Calculated properties

At the DFT (PBEsol) level, a Rb-for-Ba substitution (site 2 of 2) in W₂Ba₃O₉ (R3̄m, rhombohedral) (sublattice concentration 1/6) shows a total spin magnetic moment of the cell of 1 Bohr magnetons and a maximum local spin moment of 0.138 Bohr magnetons. According to DFT (r2SCAN), TcCaF₆ (Fm3̄m, cubic) has an E_form of -2.89 eV/atom. At the r2SCAN+D3(BJ) level, Nb₆Pd₃S₁₆Br₂ (P1, triclinic) (mid pair) shows a mean density of states in a window of roughly ±0.4 eV centred on E_F of 0.214 states/eV per atom. At the DSH level, Zn substituting for In in wolframite InTaO4 (P2/c) (1 in 4) shows a calculated HOMO-LUMO energy gap ΔE_HL of 0.000 eV, a total spin magnetic moment of the cell of 1 Bohr magnetons and a maximum local spin moment of 0.183 Bohr magnetons. According to MACE-MPA-0 (machine-learned potential), CuNi₄Pt₅ (P4/mmm, tetragonal) (remark: without LO-TO splitting) has a highest optical phonon frequency at Γ of 229 cm-1. At the DFT (r2SCAN) level, P substituting for As (site 2 of 5) in BeAs2 (C2/c) (1 in 16) shows a substitution energy of -0.09 eV. At the rVV10 level, TaZrHf₂S₈ (Cm, monoclinic) shows a mean density of states in a window of roughly ±0.4 eV centred on E_F of 0.304 states/eV per atom. At the GW (G0W0@PBEsol) level, the (100) face of Ag₂GeS₂Se (Cmc2₁, orthorhombic) (5.9 Å thick layer) shows a calculated band gap of 3.10 eV. At the DFT (PBEsol) level, a Sb-for-Ge substitution (9-fold site) in Ni₄Pd₃Ge₄ (Imm2, orthorhombic) (sublattice concentration 1/12) shows a mean density of states in a window of roughly ±0.4 eV centred on E_F of 0.444 states/eV per atom. At the DFT (PBEsol) level, the (10-10) surface of EuHgPb (P63mc) (4.3 Å film) (remark: doubtful: the average over energy may be far from the value at the Fermi level itself, and can even change the other way) shows a mean density of states in a window of roughly ±0.2 eV centred on E_F of 0.937 states/eV per atom and a spin polarization near the Fermi level of 50.46 %. At the DFT (PBEsol) level, the (0001) face of CoSr₃C₃N₃ (P6₃/m, hexagonal) (8.0 Å thick layer) shows an electron affinity of 1.95 eV. According to DFT (r2SCAN), TiTeSe₄O₁₂ (P1̄, triclinic) has an E_form of -1.24 eV/atom. At the hybrid DFT (HSE06) level, Al₇SiP₆As₂ (Imm2, orthorhombic) (two widely spaced dopants) shows a calculated HOMO-LUMO energy gap ΔE_HL of 0.000 eV. According to DFT (PBEsol), a neutral vacancy on the Si sublattice (site 3 of 10) in GeSi₁₃C₂ (Cm, monoclinic) (supercell of 32 atoms) has a mean density of states in a window of roughly ±0.4 eV centred on E_F of 0.171 states/eV per atom. At the HSE06+D3 level, a 2D slab of InSe₂ (C2/m, monoclinic) (1 monolayer) shows a calculated band gap of 1.44 eV. At the PET-OMat-S (machine-learned potential) level, InAl₄P₂Sb₃ (Imm2, orthorhombic) shows a polycrystalline longitudinal elastic wave velocity v_l of 4.941 km/s, an aggregate shear-wave velocity V_S of 2.787 km/s and a Debye temperature (elastic) of 307.1 K. According to DFT (r2SCAN), a Mg-for-vanadium substitution in palmierite-type strontium orthovanadate (sublattice concentration 1/4) has a total spin magnetic moment of the cell of 3 Bohr magnetons and a maximum local spin moment of 0.734 Bohr magnetons. According to DFT (PBEsol), the (100) face of NiCuSrP₂ (I4̄m2, tetragonal) (6.0 Å thick layer) has a surface energy of 1.18 J m⁻². According to DFT (PBEsol), an Ag-for-Zn substitution in beta-NaFeO2-type zinc germanium dinitride (sublattice concentration 1/8) has a total spin magnetic moment of the cell of 1 Bohr magnetons and a maximum local spin moment of 0.238 Bohr magnetons. At the DFT (PBEsol) level, a neutral Pd-on-Sn antisite defect (site 5 of 5) in Sn₅Cu₄Au₂Pd (P3m1, trigonal) (supercell of 36 atoms) shows a mean density of states in a window of roughly ±0.4 eV centred on E_F of 0.410 states/eV per atom. According to DFT (PBEsol), an Al-for-Fe substitution in ZnPdRhFe (F4̄3m, cubic) (sublattice concentration 1/8) has a mean density of states in a window of roughly ±0.4 eV centred on E_F of 0.679 states/eV per atom, a spin polarization near the Fermi level of -67.02 %, a total spin magnetic moment of the cell of 27.33 Bohr magnetons and a maximum local spin moment of 3.198 Bohr magnetons. According to DFT (r2SCAN), BaMg5Pt2 (Immm) has a calculated band gap of 0.00 eV. At the r2SCAN+rVV10 level, an In-for-Pt substitution (next to 6 Se) in Pt₂Sn₂S₃Se₅ (P3m1, trigonal) (sublattice concentration 1/6) shows a mean density of states in a window of roughly ±0.4 eV centred on E_F of 0.199 states/eV per atom. At the rVV10 level, PtTeSe4 (C2/m) shows a lowest optical-branch frequency at the BZ center (negative for an imaginary mode) of 63.74 cm-1. At the DFT (r2SCAN) level, the (100) surface of SrLa4Te5 (I4/mmm) (6.8 Å film) shows a mean nearest-neighbour distance of 3.176 Å, a film thickness t from the outermost nuclear positions of 4.867 Å and a minimum nearest-neighbour distance of 3.063 Å. According to DFT (r2SCAN), the (010) surface of WRh2 (Pnma) (8.7 Å film) has an E_vac − E_F of 5.03 eV. According to evGW0@r2SCAN, S substituting for Se (site 2 of 2) in MgGaAlSe2Te2 (P1) (25% S) has a calculated width of the largest electronic gap close to E_F of 3.252 eV and a calculated HOMO-LUMO energy gap ΔE_HL of 3.252 eV. At the DFT (r2SCAN) level, the (100) face of B₂NP (Pmn2₁, orthorhombic) (12.9 Å thick layer) shows an IP of 5.18 eV. According to DFT (r2SCAN), a neutral Co vacancy in Mg2RuCoSb2 (C2/c) (24-atom cell) has a mean density of states in a window of roughly ±0.4 eV centred on E_F of 0.508 states/eV per atom, a spin polarization near the Fermi level of 2.86 %, a total spin magnetic moment of the cell of 2.244 Bohr magnetons and a maximum local spin moment of 0.918 Bohr magnetons. According to DFT (LDA), CuCo₃ (Pmmn, orthorhombic) has a net magnetic moment μ of 1.20 Bohr magnetons per atom. At the hybrid DFT (HSE06) level, a neutral vacancy on the F sublattice (site 2 of 3) in Cu₄AgF₈ (C2/m, monoclinic) (supercell of 26 atoms) shows a mean density of states in a window of roughly ±0.4 eV centred on E_F of 0.170 states/eV per atom, a spin polarization near the Fermi level of -99.96 %, a total spin magnetic moment of the cell of 5 Bohr magnetons and a maximum local spin moment of 0.812 Bohr magnetons. According to DFT (r2SCAN), the (010) face of Ga₂NiSc (Cmcm, orthorhombic) (4.7 Å thick layer) (remark: doubtful) has a mean density of states in a window of roughly ±0.2 eV centred on E_F of 0.729 states/eV per atom.